First-principles data

Calculations on NiPd2Te2 (Ibam, no. 72) (crystal structure from r2SCAN, cell edges c, a, b in order of increasing length) with r²SCAN with spin–orbit coupling + Boltzmann transport with a constant mean free path (remark: the same calculation in r2SCAN missed its lab check; the mean Hall coefficient's sign depends on the scattering that is assumed) yield a weak-field ordinary Hall coefficient at 295 K with the magnetic field along the a axis of 2.35 ×10⁻¹⁰ m³/C, an ordinary Hall coefficient R0 at 295 K in a weak field parallel to b (negative for electron-like carriers) of -3.93 ×10⁻¹⁰ m³/C, a low-field ordinary Hall coefficient RH at 295 K for B ∥ c of -1.58 ×10⁻¹⁰ m³/C and an ordinary RH at 295 K (low-field limit, directional average, negative if electron-like) of -1.05 ×10⁻¹⁰ m³/C.
With HSE06 + Boltzmann transport with a constant relaxation time, we obtain for V3Ga2N (P4132) (r2SCAN structure) (remark: the same calculation in r2SCAN missed its lab check on Hall coefficients for a constant mean free path; a lower, magnetic state may exist; the mean Hall coefficient's sign depends on the scattering that is assumed) an ordinary low-field Hall coefficient RH at 295 K (negative for electrons) of -13.0 ×10⁻¹⁰ m³/C.
Calculations on CuAl2-type AgIn2 (r2SCAN-relaxed structure) with HSE06 + Boltzmann transport with a constant mean free path (remark: the same calculation in r2SCAN missed its lab check; the mean Hall coefficient's sign depends on the scattering that is assumed) yield a weak-field ordinary Hall coefficient at 295 K with the magnetic field along the a axis of 0.619 ×10⁻¹⁰ m³/C, a low-field ordinary Hall coefficient RH at 295 K for B ∥ c of -0.282 ×10⁻¹⁰ m³/C and an ordinary RH at 295 K (low-field limit, directional average, negative if electron-like) of 0.319 ×10⁻¹⁰ m³/C.
With r²SCAN + Boltzmann transport with electron-phonon scattering, we obtain for NaCl-type scandium monosulphide (remark: this method missed its lab check on Hall coefficients for a constant mean free path) an ordinary low-field Hall coefficient RH at 295 K (negative for electrons) of -1.51 ×10⁻¹⁰ m³/C and a phonon-limited Hall mobility μH at 295 K of 4.6 cm²/Vs.
Calculations on zirconium dodecaboride (Fm-3m, no. 225) (r2SCAN-relaxed structure) with HSE06 + Boltzmann transport with a constant relaxation time (remark: the same calculation in r2SCAN missed its lab check on Hall coefficients for a constant mean free path) yield an ordinary low-field Hall coefficient RH at 295 K (negative for electrons) of -2.42 ×10⁻¹⁰ m³/C.
With PBEsol + Boltzmann transport with a constant mean free path, we obtain for YAg2 (I4/mmm) (r2SCAN structure) (remark: the same calculation in r2SCAN missed its lab check) a weak-field ordinary Hall coefficient at 295 K with the magnetic field along the a axis of -3.44 ×10⁻¹⁰ m³/C, a low-field ordinary Hall coefficient RH at 295 K for B ∥ c of 3.06 ×10⁻¹⁰ m³/C and an ordinary RH at 295 K (low-field limit, directional average, negative if electron-like) of -1.27 ×10⁻¹⁰ m³/C.
With RPBE + Boltzmann transport with electron-phonon scattering, we obtain for beta-brass (CuZn) (Pm-3m, no. 221) (remark: the same calculation in r2SCAN missed its lab check on Hall coefficients for a constant mean free path; may not be converged) an ordinary low-field Hall coefficient RH at 295 K (negative for electrons) of -0.005 ×10⁻¹⁰ m³/C.
Calculations on CrB-type strontium monogermanide (crystal structure from r2SCAN, cell edges c, a, b in order of increasing length) with HSE06 + Boltzmann transport with a constant relaxation time (remark: the same calculation in r2SCAN missed its lab check on Hall coefficients for a constant mean free path; so anisotropic that a polycrystal's value can lie far from the mean) yield a weak-field ordinary Hall coefficient at 295 K with the magnetic field along the a axis of -7.98 ×10⁻¹⁰ m³/C, an ordinary Hall coefficient R0 at 295 K in a weak field parallel to b (negative for electron-like carriers) of 16.3 ×10⁻¹⁰ m³/C, a low-field ordinary Hall coefficient RH at 295 K for B ∥ c of -10.5 ×10⁻¹⁰ m³/C and an ordinary RH at 295 K (low-field limit, directional average, negative if electron-like) of -0.697 ×10⁻¹⁰ m³/C.
Calculations on LaPdO3 (Pnma) (r2SCAN structure, axes c < a < b) with LAK + Boltzmann transport with a constant relaxation time (remark: the same calculation in r2SCAN missed its lab check on Hall coefficients for a constant mean free path; the mean Hall coefficient's sign depends on the scattering that is assumed; so anisotropic that a polycrystal's value can lie far from the mean) yield a weak-field ordinary Hall coefficient at 295 K with the magnetic field along the a axis of -0.701 ×10⁻¹⁰ m³/C, an ordinary Hall coefficient R0 at 295 K in a weak field parallel to b (negative for electron-like carriers) of 2.24 ×10⁻¹⁰ m³/C, a low-field ordinary Hall coefficient RH at 295 K for B ∥ c of -0.069 ×10⁻¹⁰ m³/C and an ordinary RH at 295 K (low-field limit, directional average, negative if electron-like) of 0.489 ×10⁻¹⁰ m³/C.
Calculations on BiPb3Pt (P42/mnm, no. 136) (r2SCAN-relaxed structure) with r²SCAN with spin–orbit coupling + Boltzmann transport with a constant relaxation time (remark: the same calculation in r2SCAN missed its lab check on Hall coefficients for a constant mean free path; without dispersion, so weakly bound layers or chains may lie too far apart; the mean Hall coefficient's sign depends on the scattering that is assumed) yield a weak-field ordinary Hall coefficient at 295 K with the magnetic field along the a axis of -5.85 ×10⁻¹⁰ m³/C, a low-field ordinary Hall coefficient RH at 295 K for B ∥ c of -16.8 ×10⁻¹⁰ m³/C and an ordinary RH at 295 K (low-field limit, directional average, negative if electron-like) of -9.50 ×10⁻¹⁰ m³/C.
Calculations on LiRh2Si2 (P4/mbm, no. 127) (r2SCAN-relaxed structure) with r²SCAN with spin–orbit coupling + Boltzmann transport with a constant mean free path (remark: the same calculation in r2SCAN missed its lab check; the mean Hall coefficient's sign depends on the scattering that is assumed) yield a weak-field ordinary Hall coefficient at 295 K with the magnetic field along the a axis of 1.73 ×10⁻¹⁰ m³/C, a low-field ordinary Hall coefficient RH at 295 K for B ∥ c of -3.29 ×10⁻¹⁰ m³/C and an ordinary RH at 295 K (low-field limit, directional average, negative if electron-like) of 0.055 ×10⁻¹⁰ m³/C.
Calculations on C2ReY2 (Pnma, no. 62) (r2SCAN-relaxed structure, b < a < c) with LAK + Boltzmann transport with a constant mean free path (remark: the same calculation in r2SCAN missed its lab check; the mean Hall coefficient's sign depends on the scattering that is assumed) yield a weak-field ordinary Hall coefficient at 295 K with the magnetic field along the a axis of -2.62 ×10⁻¹⁰ m³/C, an ordinary Hall coefficient R0 at 295 K in a weak field parallel to b (negative for electron-like carriers) of 12.8 ×10⁻¹⁰ m³/C, a low-field ordinary Hall coefficient RH at 295 K for B ∥ c of -5.37 ×10⁻¹⁰ m³/C and an ordinary RH at 295 K (low-field limit, directional average, negative if electron-like) of 1.59 ×10⁻¹⁰ m³/C.
Calculations on cobalt diantimonide (Pnnm, no. 58) (crystal structure from r2SCAN, cell edges c, a, b in order of increasing length) with r²SCAN + Boltzmann transport with a constant relaxation time (remark: this method missed its lab check on Hall coefficients for a constant mean free path; a component's sign depends on the scattering that is assumed; so anisotropic that a polycrystal's value can lie far from the mean) yield a weak-field ordinary Hall coefficient at 295 K with the magnetic field along the a axis of -1.51 ×10⁻¹⁰ m³/C, an ordinary Hall coefficient R0 at 295 K in a weak field parallel to b (negative for electron-like carriers) of -1.51 ×10⁻¹⁰ m³/C, a low-field ordinary Hall coefficient RH at 295 K for B ∥ c of 10.1 ×10⁻¹⁰ m³/C and an ordinary RH at 295 K (low-field limit, directional average, negative if electron-like) of 2.37 ×10⁻¹⁰ m³/C.
Calculations on Pd13Tl9 (P-3m1, no. 164) (r2SCAN-relaxed structure) with r²SCAN + Boltzmann transport with a constant mean free path (remark: this method missed its lab check; a component's sign depends on the scattering that is assumed; the bands' parts of the mean Hall coefficient nearly cancel, so unequal scattering could change even its sign) yield a weak-field ordinary Hall coefficient at 295 K with the magnetic field along the a axis of -4.72 ×10⁻¹⁰ m³/C, a low-field ordinary Hall coefficient RH at 295 K for B ∥ c of 3.87 ×10⁻¹⁰ m³/C and an ordinary RH at 295 K (low-field limit, directional average, negative if electron-like) of -1.86 ×10⁻¹⁰ m³/C.
Calculations on Al5Ba5Sn (P-6m2, no. 187) (r2SCAN-relaxed structure) with r²SCAN with spin–orbit coupling + Boltzmann transport with a constant relaxation time (remark: the same calculation in r2SCAN missed its lab check on Hall coefficients for a constant mean free path) yield a weak-field ordinary Hall coefficient at 295 K with the magnetic field along the a axis of 8.61 ×10⁻¹⁰ m³/C, a low-field ordinary Hall coefficient RH at 295 K for B ∥ c of -15.0 ×10⁻¹⁰ m³/C and an ordinary RH at 295 K (low-field limit, directional average, negative if electron-like) of 0.740 ×10⁻¹⁰ m³/C.
With PBEsol + Boltzmann transport with a constant mean free path, we obtain for Ni3Sn-type lanthanum trialuminide (P63/mmc, no. 194) (r2SCAN-relaxed structure) (remark: the same calculation in r2SCAN missed its lab check; the mean Hall coefficient's sign depends on the scattering that is assumed; so anisotropic that a polycrystal's value can lie far from the mean) a weak-field ordinary Hall coefficient at 295 K with the magnetic field along the a axis of 2.51 ×10⁻¹⁰ m³/C, a low-field ordinary Hall coefficient RH at 295 K for B ∥ c of -10.0 ×10⁻¹⁰ m³/C and an ordinary RH at 295 K (low-field limit, directional average, negative if electron-like) of -1.67 ×10⁻¹⁰ m³/C.
Calculations on Nb3PbS6 (P63/mcm, no. 193) (r2SCAN-relaxed structure) with r²SCAN with spin–orbit coupling + Boltzmann transport with a constant relaxation time (remark: the same calculation in r2SCAN missed its lab check on Hall coefficients for a constant mean free path; so anisotropic that a polycrystal's value can lie far from the mean; numerically unsure, as it hardly conducts in one direction) yield a weak-field ordinary Hall coefficient at 295 K with the magnetic field along the a axis of 6.49 ×10⁻¹⁰ m³/C, a low-field ordinary Hall coefficient RH at 295 K for B ∥ c of 14.8 ×10⁻¹⁰ m³/C and an ordinary RH at 295 K (low-field limit, directional average, negative if electron-like) of 9.25 ×10⁻¹⁰ m³/C.
With HSE06 + Boltzmann transport with a constant mean free path, we obtain for lithium monoboride (P63/mmc, no. 194) (r2SCAN-relaxed structure) (remark: the same calculation in r2SCAN missed its lab check; the lattice has imaginary phonons at 295 K in one or more functionals; the mean Hall coefficient's sign depends on the scattering that is assumed; so anisotropic that a polycrystal's value can lie far from the mean) a weak-field ordinary Hall coefficient at 295 K with the magnetic field along the a axis of -6.65 ×10⁻¹⁰ m³/C, a low-field ordinary Hall coefficient RH at 295 K for B ∥ c of -1.41 ×10⁻¹⁰ m³/C and an ordinary RH at 295 K (low-field limit, directional average, negative if electron-like) of -4.90 ×10⁻¹⁰ m³/C.
With HSE06 + Boltzmann transport with a constant mean free path, we obtain for Ga3Pd7 (C2/m, no. 12) (r2SCAN-optimized geometry with lattice parameters b < c < a) (remark: the same calculation in r2SCAN missed its lab check; so anisotropic that a polycrystal's value can lie far from the mean) an ordinary RH at 295 K (low-field limit, directional average, negative if electron-like) of 0.359 ×10⁻¹⁰ m³/C.
Calculations on LaPPd (P63/mmc, no. 194) (r2SCAN-relaxed structure) with LAK + Boltzmann transport with a constant relaxation time (remark: the same calculation in r2SCAN missed its lab check on Hall coefficients for a constant mean free path; the mean Hall coefficient's sign depends on the scattering that is assumed; so anisotropic that a polycrystal's value can lie far from the mean) yield a weak-field ordinary Hall coefficient at 295 K with the magnetic field along the a axis of 47.6 ×10⁻¹⁰ m³/C, a low-field ordinary Hall coefficient RH at 295 K for B ∥ c of 56.9 ×10⁻¹⁰ m³/C and an ordinary RH at 295 K (low-field limit, directional average, negative if electron-like) of 50.7 ×10⁻¹⁰ m³/C.
With HSE06 + Boltzmann transport with a constant mean free path, we obtain for CaGePt (Pnma, no. 62) (r2SCAN-relaxed structure, b < a < c) (remark: the same calculation in r2SCAN missed its lab check; a component's sign depends on the scattering that is assumed) a weak-field ordinary Hall coefficient at 295 K with the magnetic field along the a axis of 4.12 ×10⁻¹⁰ m³/C, an ordinary Hall coefficient R0 at 295 K in a weak field parallel to b (negative for electron-like carriers) of -0.269 ×10⁻¹⁰ m³/C, a low-field ordinary Hall coefficient RH at 295 K for B ∥ c of -3.20 ×10⁻¹⁰ m³/C and an ordinary RH at 295 K (low-field limit, directional average, negative if electron-like) of 0.217 ×10⁻¹⁰ m³/C.
With LAK + Boltzmann transport with a constant relaxation time, we obtain for HfIr3 (Pm-3m) (r2SCAN structure) (remark: the same calculation in r2SCAN missed its lab check on Hall coefficients for a constant mean free path) an ordinary low-field Hall coefficient RH at 295 K (negative for electrons) of 2.20 ×10⁻¹⁰ m³/C.
With PBEsol + Boltzmann transport with a constant relaxation time, we obtain for LaTe3 (Cmcm) (r2SCAN structure, axes a < c < b) (remark: the same calculation in r2SCAN missed its lab check on Hall coefficients for a constant mean free path; without dispersion, so weakly bound layers or chains may lie too far apart; may not be converged; so anisotropic that a polycrystal's value can lie far from the mean; numerically unsure, as it hardly conducts in one direction) a weak-field ordinary Hall coefficient at 295 K with the magnetic field along the a axis of -3.53 ×10⁻¹⁰ m³/C, an ordinary Hall coefficient R0 at 295 K in a weak field parallel to b (negative for electron-like carriers) of 0.471 ×10⁻¹⁰ m³/C, a low-field ordinary Hall coefficient RH at 295 K for B ∥ c of -4.64 ×10⁻¹⁰ m³/C and an ordinary RH at 295 K (low-field limit, directional average, negative if electron-like) of -2.57 ×10⁻¹⁰ m³/C.
Calculations on γ-titanium monoaluminide (P4/mmm, no. 123) (r2SCAN-relaxed structure) with LAK + Boltzmann transport with a constant mean free path (remark: the same calculation in r2SCAN missed its lab check; a component's sign depends on the scattering that is assumed) yield a weak-field ordinary Hall coefficient at 295 K with the magnetic field along the a axis of -0.337 ×10⁻¹⁰ m³/C, a low-field ordinary Hall coefficient RH at 295 K for B ∥ c of 0.298 ×10⁻¹⁰ m³/C and an ordinary RH at 295 K (low-field limit, directional average, negative if electron-like) of -0.125 ×10⁻¹⁰ m³/C.